Simulation summary

ωB97X-D3(BJ) run on gas-phase reaction Ir(hfac)(CO)₂ + N₂H₄ → Ir(NH₂NH)(CO)₂ + Hhfac, Hhfac: hexafluoroacetylacetone (enol), hfac: hexafluoroacetylacetonate finished: first reactant's reacting Ir–O bond length = 2.05 Å, Mayer bond order (MBO) of the reactive Ir–O bond in the first reactant = 0.88, Hirshfeld charge of Ir in the first reactant = 0.10 e, H–N bond length (reacting bond, second reactant) = 1.02 Å, Mayer bond order of the reacting H-N bond in the second reactant = 0.99